tetragonal Ta5Mn3 (P-4m2) by r2SCAN (remark: the magnetic order is undecided) -> largest atomic moment 3.25 μB, magnetisation 0.27 T, size of the spin polarisation at Fermi level 9 %, lead of parallel spins over the best other order -18 meV per magnetic atom
hexagonal Ti3Se4 (P63/m) by r2SCAN -> largest atomic moment 0.60 μB, magnetisation 0.00 T, size of the spin polarisation at Fermi level 9 %, lead of parallel spins over the best other order -4 meV per magnetic atom
tetragonal La2TcFeSi2 (P-4m2) by r2SCAN (remark: the magnetic order is undecided) -> largest atomic moment 2.46 μB, magnetisation 0.18 T, size of the spin polarisation at Fermi level 34 %
orthorhombic ScCrO4 (Cmmm) by r2SCAN+U -> largest atomic moment 1.12 μB, magnetisation 0.18 T, size of the spin polarisation at Fermi level 100 %, lead of parallel spins over the best other order 5 meV per magnetic atom
tetragonal Mo2CrB2 (P4/mbm) by r2SCAN -> largest atomic moment 1.27 μB, magnetisation 0.00 T, size of the spin polarisation at Fermi level 0.00 %, lead of parallel spins over the best other order -25 meV per magnetic atom
fluorite-type iron disilicide by r2SCAN -> largest atomic moment 0.94 μB, magnetisation 0.00 T, size of the spin polarisation at Fermi level 0.00 %, lead of parallel spins over the best other order -15 meV per magnetic atom
Cu2Cr3TiSe8 (R-3m) by r2SCAN (remark: the magnetic order is undecided) -> largest atomic moment 2.88 μB, magnetisation 0.34 T, size of the spin polarisation at Fermi level 54 %, lead of parallel spins over the best other order 1 meV per magnetic atom
monoclinic GeMoO4 (C2/m) by HSE06 -> largest atomic moment 0.54 μB, magnetisation 0.00 T
copper(II) molybdate-III (P-1) by r2SCAN+U -> largest atomic moment 0.72 μB, magnetisation 0.00 T, lead of parallel spins over the best other order -12 meV per magnetic atom
tetragonal CdMnSnO4 (P4122) by r2SCAN+U -> largest atomic moment 4.22 μB, magnetisation 0.00 T, lead of parallel spins over the best other order -10 meV per magnetic atom
quadruple perovskite YMn3Al4O12 by r2SCAN+U -> largest atomic moment 3.37 μB, magnetisation 0.00 T, lead of parallel spins over the best other order -12 meV per magnetic atom
orthorhombic Sr7Tl3N2 (Cmmm) by r2SCAN -> largest atomic moment 0.26 μB, magnetisation 0.00 T, size of the spin polarisation at Fermi level 0.00 %, lead of parallel spins over the best other order -19 meV per magnetic atom
orthorhombic MnNiAs (Pnma) by r2SCAN -> largest atomic moment 3.92 μB, magnetisation 1.12 T, size of the spin polarisation at Fermi level 78 %, lead of parallel spins over the best other order 18 meV per magnetic atom
Fe10Al6B (P-31m) by r2SCAN -> largest atomic moment 2.54 μB, magnetisation 1.30 T, size of the spin polarisation at Fermi level 49 %, lead of parallel spins over the best other order 106 meV per magnetic atom
BaYbCo4O7 (Cc) by r2SCAN+U+rVV10 -> largest atomic moment 2.76 μB, magnetisation 0.14 T
rhombohedral Mg2Co3Si (R-3m) by r2SCAN (remark: the magnetic order is undecided) -> largest atomic moment 1.58 μB, magnetisation 0.00 T, size of the spin polarisation at Fermi level 0.00 %, lead of parallel spins over the best other order -1 meV per magnetic atom
orthorhombic NiVTe2 (Pmna) by r2SCAN+rVV10 -> largest atomic moment 1.72 μB, magnetisation 0.00 T, size of the spin polarisation at Fermi level 0.00 %, lead of parallel spins over the best other order -48 meV per magnetic atom
orthorhombic Ti4CO (Imma) by r2SCAN (remark: the magnetic order is undecided) -> largest atomic moment 0.12 μB, magnetisation 0.12 T, size of the spin polarisation at Fermi level 2 %, lead of parallel spins over the best other order 3 meV per magnetic atom
Ni3AlO6 (R3) by r2SCAN (remark: the magnetic order is undecided) -> largest atomic moment 1.18 μB, magnetisation 0.39 T, size of the spin polarisation at Fermi level 100 %, lead of parallel spins over the best other order 1 meV per magnetic atom
SrCa3Cu (P21/m) by r2SCAN -> largest atomic moment 0.06 μB, magnetisation 0.00 T, size of the spin polarisation at Fermi level 0.00 %
orthorhombic Gd2Os (Pnma) by r2SCAN+rVV10 (remark: the magnetic order is undecided) -> largest atomic moment 7.13 μB, magnetisation 2.37 T, size of the spin polarisation at Fermi level 33 %, lead of parallel spins over the best other order 4 meV per magnetic atom
orthorhombic Ba6Sb3O (Cmc21) by r2SCAN+rVV10 (remark: the magnetic order is undecided) -> largest atomic moment 0.05 μB, magnetisation 0.02 T, size of the spin polarisation at Fermi level 64 %
trigonal Ti4Al2CO (P-3m1) by HSE06 -> largest atomic moment 0.07 μB, magnetisation 0.03 T
monoclinic Ba2Cu(PO4)2 (C2/m) by r2SCAN+U -> largest atomic moment 0.72 μB, magnetisation 0.00 T, lead of parallel spins over the best other order -10 meV per magnetic atom
CaCu(SeO3)2 (C2/c) by r2SCAN+U -> largest atomic moment 0.68 μB, magnetisation 0.00 T, lead of parallel spins over the best other order -4 meV per magnetic atom
orthorhombic Sr4V4O11 (Cmmm) by r2SCAN -> largest atomic moment 1.17 μB, magnetisation 0.00 T, size of the spin polarisation at Fermi level 0.00 %, lead of parallel spins over the best other order -23 meV per magnetic atom
La5Si3 (I4/mcm) by r2SCAN -> largest atomic moment 0.36 μB, magnetisation 0.05 T, size of the spin polarisation at Fermi level 43 %, lead of parallel spins over the best other order 40 meV per magnetic atom
rhombohedral Y3MnCo8 (R3m) by r2SCAN -> largest atomic moment 3.96 μB, magnetisation 0.94 T, size of the spin polarisation at Fermi level 56 %, lead of parallel spins over the best other order 20 meV per magnetic atom
hexagonal Ti5Ga3B (P63/mcm) by r2SCAN -> largest atomic moment 0.61 μB, magnetisation 0.00 T, size of the spin polarisation at Fermi level 0.00 %, lead of parallel spins over the best other order -11 meV per magnetic atom
orthorhombic BiMnInO5 (Pbam) by r2SCAN+U -> largest atomic moment 2.62 μB, magnetisation 0.00 T, lead of parallel spins over the best other order -3 meV per magnetic atom
tetragonal Fe4CoAl2 (I4/mmm) by r2SCAN -> largest atomic moment 2.78 μB, magnetisation 1.33 T, size of the spin polarisation at Fermi level 51 %, lead of parallel spins over the best other order 8 meV per magnetic atom
monoclinic MnNi5 (C2/m) by r2SCAN -> largest atomic moment 3.52 μB, magnetisation 1.24 T, size of the spin polarisation at Fermi level 61 %, lead of parallel spins over the best other order 45 meV per magnetic atom